First-principles data

Formula & Space group & System & Theory & Isotropic ¹⁴N hyperfine coupling a [MHz] & Axial ¹⁴N hyperfine coupling b (A∥ = a + 2b) [MHz] & Quadrupole coupling eQVzz/h of ¹⁴N [MHz] & Net spin on the atom (in its Voronoi cell) [electrons] \\
\hline
wurtzite AlN & P63mc & Li on Al's site next to a vacancy of N, charge -2, spin 1/2, about Cs symmetry, nucleus: N with 3 Al at 1.83 Å and 1 Li at 2.02 Å, 4.87 Å from the atom with the most spin & PBEsol on HSE06 geometries & 3.61 & 0.32 & -0.41 & 0.007 \\
β-Si3N4 & No. 176 & nearest-neighbor Mg(Si)–Si(N) pair, charge 0, spin 1/2, on the N site with 3 Si at a mean 1.73 Å, about Cs symmetry, nucleus: N with 3 Si at 1.72 to 1.77 Å, 4.57 Å from the atom with the most spin & DD-PBE0 on HSE06 geometries & 39.2 & 4.16 & -2.01 & 0.089 \\